First-principles data

## clean Ru(0001) surface, Mo atom (bonded to 6 F, and to Ru of the surface) of intact adsorbed MoF6, coverage 0.99 per nm²
r2SCAN+rVV10 results
remark: at best metastable, as a reacted form is lower
shortest bond length Mo-F: 1.88 Å
longest bond length Mo-F: 2.10 Å
bond length Mo-Ru (to the surface): 2.47 Å
height above the adsorbate-free surface's top heavy atom: 2.1 Å